Simulation summary

compound, theory, remark, electrode work function (WF) after interface cleavage [eV], unrelaxed interfacial separation energy per unit area [J/m²]
LuSn/a-ZrO₂ interface, DFT (r2SCAN), a learned potential made the glass, 3.21, 2.76
Hf3Ag on amorphous ZrO2, DFT (r2SCAN), a learned potential made the glass, 3.63, 4.03
Ru₃Ti/a-ZrO₂ interface, DFT (r2SCAN), a learned potential made the glass, 4.05, 2.81
In/a-Al₂O₃ interface, DFT (r2SCAN), a learned potential made the glass, 3.88, 0.400
Ti₃La/a-Al₂O₃ interface, DFT (r2SCAN), a learned potential made the glass, 2.72, 3.09
BaIr/a-HfO₂ interface, DFT (r2SCAN), a learned potential made the glass, 2.33, 2.15
Re3Ti on amorphous HfO2, DFT (r2SCAN), a learned potential made the glass, 3.75, 3.41
Rh₃Sr/a-HfO₂ interface, DFT (r2SCAN), a learned potential made the glass, 2.57, 2.45
NiW/a-Al₂O₃ interface, DFT (r2SCAN), a learned potential made the glass, 4.45, 1.86
HfV on amorphous Al2O3, DFT (r2SCAN), a learned potential made the glass, 3.56, 3.71
Hf₃Tl/a-ZrO₂ interface, DFT (r2SCAN), a learned potential made the glass, 3.59, 3.16
Hf₃Sn/a-ZrO₂ interface, DFT (r2SCAN), a learned potential made the glass, 3.58, 3.19